Calculated properties

substitutional Cr on the S site in freestanding 2H-MoS2 monolayer
functional: HSE
remark: a hybrid suits the metal reservoir poorly; not checked against measurements
formation energy in the neutral charge state (chemical potentials from bcc Cr and α-S): 3.21 eV

substitutional Sc on the W site in freestanding 2H-WSe2 monolayer
functional: rev-vdW-DF2
remark: not checked against measurements
uncharged-defect formation energy (μ_Sc from hcp Sc, μ_W from bcc W): -0.41 eV